The etch step (*O)3GeF + HCl(g) → (*O)2GeClF + *OH (HCl breaking the Ge-O back bond; Ge in place of the reacting Si atom) on α-cristobalite SiO2(101) with 4.9 single silanols per nm² (1.63 nm² cell) was studied in transition-state theory on HSE06-D3(BJ)//r2SCAN+rVV10 with a ωB97M-V cluster correction (remark: r2SCAN+rVV10 missed its lab check on barriers), where its log10(r/s⁻¹) for barrier crossing per vacant site from the gas at 1 Torr and 25 °C equals -10.3, its log10(r/s⁻¹) for barrier crossing per vacant site from the gas at 1 Torr and 250 °C equals -4.8, its log10(r/s⁻¹) for barrier crossing per vacant site from the gas at 1 Torr and 600 °C equals -1.9, its log10(k/s⁻¹) for barrier crossing from the adsorbed state at 25 °C equals -5.3, its log10(k/s⁻¹) for barrier crossing from the adsorbed state at 250 °C equals 1.9 and its log10(k/s⁻¹) for barrier crossing from the adsorbed state at 600 °C equals 5.6.